Computed values

When the reaction GaMe3 → GaMe2* + Me* (dissociative adsorption) on bare monoclinic ZrO2(-111) (1.33 nm² cell) is calculated with r²SCAN+rVV10 (remark: the saddle may be that of another motion; charges from the smooth valence density), the Bader charge of the reacting Zr atom at the transition state is 2.60 e, the Bader charge of the reacting O atom at the transition state is -1.30 e, the Bader charge of the reacting Ga atom at the transition state is 1.43 e and the Bader charge of the reacting C atom at the transition state is -0.38 e.
We ran r²SCAN+rVV10 on the reaction N-Zr(NMe2)3* + N2H4 → N-Zr(NMe2)2(NHNH2)* + HNMe2 (co-reactant's ligand exchange; following N-H* + Zr(NMe2)4 → N-Zr(NMe2)3* + HNMe2; the grafted Zr is bonded to one NH and one NH2 of the surface) on NH₂/NH-terminated β-Si₃N₄(0001) (6.0 and 6.0 nm⁻², respectively) (1.50 nm² cell) (remark: charges from the smooth valence density) and found that its Bader charge of the reacting Zr atom at the transition state is 2.41 e and its Bader charge of the reacting H atom at the transition state is 0.49 e.